{"compound": "TiZnRh2", "space_group": "P4/mmm", "method": "LAK", "remark": "doubtful: it includes the strain energy of another functional's geometry", "energy of mixing from TiRh3 and TiZn3 in the Pm-3m structure [meV/atom]": -298.1}